Simulation summary

With r2SCAN + transition-state theory with a kT/h prefactor, we obtain for an intact Si-O bond near the HfO2/Si interface on the (001) face (0.1 Å into the Si from interface 2, the lower (001) face of Si against HfO2, total charge 0, reaction: Si-O + H2 → Si-H + H-O) (remark: one path at one site in one model; the products have a lower arrangement; not checked against measurements) a log10 kr (s⁻¹, ZPE-corrected, T = 125 °C) of 5.8 and a log10 kr (s⁻¹, ZPE-corrected, T = 400 °C) of 9.0.
With HISS + transition-state theory with a kT/h prefactor, we obtain for near-interfacial V_O in a stack of nitrided SiO2 on the polar basal planes of 4H-SiC (0.4 Å into the amorphous SiO2 from interface 1, the Si face, (0001), of 4H-SiC against nitrided SiO2, total charge 0, reaction: Si-Si + NH3 → Si-NH2 + H-Si) (remark: one path at one site in one model; an end point may not be fully relaxed; may include a change elsewhere in the stack; more than one step, with one saddle converged; not checked against measurements) a log10 kr (s⁻¹, ZPE-corrected, T = 125 °C) of -6.0 and a log10 kr (s⁻¹, ZPE-corrected, T = 400 °C) of 2.0.
Calculations on a threefold-coordinated Si atom with one dangling bond and three O neighbours, near the interface between SiO2 and Si(001) (3.1 Å into the amorphous SiO2 from interface 1, total charge 0, reaction: Si• + H2O → Si-OH + H) with RPBE + transition-state theory with a kT/h prefactor (remark: one path at one site in one model; the bonds that change differ from those named; the released atom ends up bonded, not free; not checked against measurements) yield a log10 kr (s⁻¹, ZPE-corrected, T = 125 °C) of -4.2 and a log10 kr (s⁻¹, ZPE-corrected, T = 400 °C) of 3.0.
With r2SCAN + transition-state theory with a kT/h prefactor, we obtain for oxygen vacancy (V_O) close to the interface between amorphous HfO2 and amorphous SiO2 (1.3 Å into the amorphous HfO2 from interface 2, total charge 0, reaction: the O vacancy + H2 → 2 H on its cations) (remark: one path at one site in one model; not checked against measurements) a log10 kr (s⁻¹, ZPE-corrected, T = 125 °C) of -16.1 and a log10 kr (s⁻¹, ZPE-corrected, T = 400 °C) of -4.0.
With HISS + transition-state theory with a kT/h prefactor, we obtain for an interfacial Ge dangling bond (Si₂Ge back-bonds) at SiO2 on unstrained Si0.5Ge0.5(001) (0.5 Å into the Si0.5Ge0.5 from interface 2, total charge +1, reaction: Ge-H + H in a bond of the channel → bare Ge + H2) (remark: one path at one site in one model; the same calculation in HSE06 missed its lab check) a log10 kr (s⁻¹, ZPE-corrected, T = 125 °C) of 2.3 and a log10 kr (s⁻¹, ZPE-corrected, T = 400 °C) of 6.9.